First-principles data

Compound	Space group	Functional	Remark	Enthalpy of formation [eV/atom]
WAg5	R32, rhombohedral	HSE	doubtful: it includes the strain energy of another functional's geometry	0.73
LiBaInBi2	I-4m2, tetragonal	PET-OMat-S (machine-learned potential)	-	-0.55
RuAuSn4	P4/mmm, tetragonal	GAM	-	-0.03
RuIrGa2	Fm-3m	LDA	-	-0.43
CaMgAgAuZn	C222_1, orthorhombic	r²SCAN+SOC	-	-0.42
Y2Se2S	P-1, triclinic	r²SCAN	-	-2.28
Ge3S5Se	Cm, monoclinic	r²SCAN+rVV10	-	-0.32
indium orthovanadate (InVO4)	Cmcm, orthorhombic	LDA	-	-2.33
Zr4Sn2CN	P-3m1, trigonal	OFR2	-	-1.09
Y4GaN5	Immm, orthorhombic	r²SCAN	-	-1.51
ordered In0.5Ga0.5P0.25Sb0.75	R3m, rhombohedral	LDA	-	-0.12
LaCo2Ga	R-3m, rhombohedral	GGA-PBEsol	-	-0.30
Sc2SbO2	I4/mmm	GGA-PBEsol	-	-2.66
Zr2IClBr4	Pm	rVV10	-	-1.65
TaNi2	P6/mmm, hexagonal	HSE	doubtful: it includes the strain energy of another functional's geometry	-0.07
VTaO5	C2/c	HSE	-	-2.68